BLYP gives VMoCo$_8$ in P4/m (remark: doubtful) a magnetic moment per atom of 0.8 μ_B/atom.
rev-vdW-DF2 predicts that La$_2$GeBr$_2$ in P$\bar{3}$m1 has an electron band mass of 0.31 mₑ.
r2SCAN+SOC gives ScCr2Si2 in I4/mmm (on the lattice of SmCr2Si2) (remark: doubtful) a magnetic moment per atom of 0.5 μ_B/atom.
DFT (PBEsol) gives triclinic magnesium pyrovanadate (remark: doubtful) a hole effective mass m$_h$* harmonically averaged over directions of 2.463 mₑ.